{"formula": "(11-20) Ba2PtSi surface", "sg": "R3m, rhombohedral", "case": "4.3 Å film", "xc": "r2SCAN+SOC", "remark": "doubtful: it includes the strain energy of another functional's geometry", "E_surf [J/m²]": 0.5}
{"formula": "CaP3", "sg": "C2/m", "case": "(100) surface, 7.9 Å film", "xc": "r²SCAN", "E_surf [J/m²]": 1.1}
{"formula": "(010) Cd2Te3Zn surface", "sg": "Cc, monoclinic", "case": "20.2 Å film", "xc": "r²SCAN", "E_surf [J/m²]": 0.3}
{"formula": "(001) BeF3Rb surface", "sg": "P2_12_12_1, orthorhombic", "case": "6.3 Å film", "xc": "SevenNet-0 (machine-learned potential)", "E_surf [J/m²]": 0.2}
{"formula": "(11-20) PbSe surface", "sg": "P6_3/mmc, hexagonal", "case": "4.2 Å film", "xc": "r²SCAN", "E_surf [J/m²]": 0.2}
{"formula": "(100) CaGa2N4Si surface", "sg": "I-42m, tetragonal", "case": "7.4 Å film", "xc": "r²SCAN", "E_surf [J/m²]": 2.4}
{"formula": "HfV3C4", "sg": "R-3m", "case": "(11-20) surface, 7.5 Å film", "xc": "GGA-PBEsol", "E_surf [J/m²]": 3.3}
{"formula": "Mg4Rh3Cu", "sg": "I4/mmm", "case": "(100) surface, 10.9 Å film", "xc": "HSE", "remark": "doubtful: it includes the strain energy of another functional's geometry", "E_surf [J/m²]": 1.5}